First-principles data

At the r2SCAN + spin-orbit coupling level, C11H14N4 (P-1) shows a valence spin splitting of 0.00 meV, a valence spin splitting coefficient α of 0.00 eV Å, a conduction spin splitting of 0.00 meV and a conduction spin splitting coefficient α of 0.00 eV Å.
At the r2SCAN + spin-orbit coupling level, CsFeAlH6 (P312) shows a valence spin splitting of 79 meV and a conduction spin splitting of 0.00 meV.
According to r2SCAN + spin-orbit coupling, AsBrF6Pd (P1) has a valence spin splitting of 10 meV, a conduction spin splitting of 6 meV and a conduction spin splitting coefficient α of 0.60 eV Å.
According to r2SCAN + spin-orbit coupling, AgCdBr3 (P21/m) has a valence spin splitting of 0.00 meV, a valence spin splitting coefficient α of 0.00 eV Å, a conduction spin splitting of 0.00 meV and a conduction spin splitting coefficient α of 0.00 eV Å.